Simulation summary

We ran TM on a neutral Se vacancy (next to 1 Hf and 2 Zr) in Hf3ZrS4Se4 [P2/m] (24-atom cell, from the pure elements) (remark: doubtful: it includes the strain energy of another functional's geometry) and found that its E$_f$ is 3.6 eV.
We ran PBEsol on a (10-11) slab of trigonal PbMn$_2$Cl$_6$ [P-31m] (12.4 Å film) and found that its magnetic moment is 1.1 μ_B/atom.
We ran PBEsol on a (101) film of Mn2Co4Ga2C (about 8 Å thick (on the ordered crystal's own axes), with Rh for the outermost Co) and found that its WF is 4.8 eV.
When orthorhombic VIn$_2$Ga$_2$ [Fmmm] is calculated with r²SCAN, the ΔE$_f$ is 0.0 eV/atom.
We ran r²SCAN on monoclinic Zr$_3$PdNi$_3$P$_4$ [Pm] and found that its electronic DOS in a window of about ±0.4 eV centered on the Fermi energy is 0.321 states/eV per atom.
We ran r2SCAN+D3(BJ)-ATM on the Te$_{\mathrm{S}}$ defect in stannite Cu$_2$HgGeS$_4$ (1 in 16) and found that its ΔE$_{sub}$ is 1.0 eV.
When the Ga$_{\mathrm{Sn}}$ defect (next to 3 S and 3 Se) in trigonal SnGe$_2$SSe$_2$ [P3m1] (16.7% Ga) is calculated with HSE06, the calculated largest energy gap near the Fermi level is 0.364 eV and the calculated energy gap between occupied and unoccupied states is 0.000 eV.
When a (11-20) slab of hexagonal MoRuGe [P-6m2] (6.3 Å film) is calculated with r²SCAN, the WF is 4.6 eV.
When orthorhombic NaMg$_2$AlSe$_2$S$_2$ [Fmm2] is calculated with r²SCAN, the Voigt–Reuss–Hill shear modulus is 15.22 GPa, the E$_{VRH}$ is 41.09 GPa, the highest Gamma-point phonon wavenumber of the calculated cell is 432.7 cm-1, the ν$_H$ is 0.350, the longitudinal sound speed in the polycrystalline material is 4.924 km s⁻¹ and the polycrystalline shear wave velocity is 2.364 km s⁻¹.
When the neutral V$_{\mathrm{Te}}$ defect (site 3 of 5) in trigonal Hg$_2$Zn$_4$SeTe$_5$ [P3m1] (36-atom cell) is calculated with PBEsol (remark: doubtful: the cell, or its vacuum, may be too small for this result), the calculated energy gap between occupied and unoccupied states is 0.000 eV.
We ran PBEsol on the neutral V$_{\mathrm{K}}$ defect (5-fold site) in orthorhombic KAs [P2$_1$2$_1$2$_1$] (32-atom cell, K-rich) and found that its E$_f$ is 1.5 eV.
We ran HSE06 on the O$_{\mathrm{N}}$ defect in triclinic HgCoC$_4$N$_4$Se$_4$ [P1] (1 in 8) and found that its calculated energy gap between occupied and unoccupied states is 1.157 eV, its net spin magnetisation per cell is 5 μ_B and its largest local magnetic moment (spin contribution) is 2.562 μ_B.
When a (11-20) slab of trigonal SrAg$_2$SeTe [P3m1] (4.5 Å film) is calculated with MS0, the E$_{vac}$ − E$_{VBM}$ is 4.6 eV.
We ran HSEsol on the (010) surface of FeNi5 [Cmmm] (10.4 Å film) (remark: doubtful: it includes the strain energy of another functional's geometry) and found that its E$_{surf}$ is 2.7 J/m².
We ran r2SCAN+rVV10 on a (010) slab of monoclinic SrSbO$_2$Cl [P2$_1$/m] (6.2 Å film) and found that its calculated band gap E$_g$ is 3.8 eV.
We ran MACE-MPA-0 (machine-learned potential) on monoclinic Ca$_2$AgGaN [P2$_1$/m] and found that its B$_0$ is 42 GPa.
When Hf2Co6B [Fm-3m] is calculated with PET-OMat-S (machine-learned potential), the average volume per atom is 12 Å3/atom.
We ran TASK on the Ga$_{\mathrm{Ti}}$ defect in trigonal ZrTiSe$_3$Te [P3m1] (1 in 4) and found that its electronic DOS in a window of about ±0.4 eV centered on the Fermi energy is 0.139 states/eV per atom.
When VWIr2 [P4/mmm] is calculated with r²SCAN, the cell parameter a is 3.875 Å and the lattice constant c is 3.805 Å.
When tetragonal MoCo$_3$Al$_2$ [P4/mmm] is calculated with PBEsol, the B$_0$ is 223 GPa.
We ran LDA on a (010) slab of orthorhombic MgHg$_2$S$_3$ [Imm2] (6.1 Å film) and found that its E$_{surf}$ is 0.4 J/m².
When the (100) surface of ZrTiTe3 [P21/m] (13.5 Å film) is calculated with HSE06, the calculated band gap E$_g$ is 0.0 eV.
We ran LDA on KBiSSe [R3m] and found that its calculated band gap E$_g$ is 1.2 eV.
We ran r²SCAN on a (11-20) slab of rhombohedral Fe$_3$Co$_2$Ni$_2$ [R3m] (6.2 Å film) and found that its WF is 4.0 eV.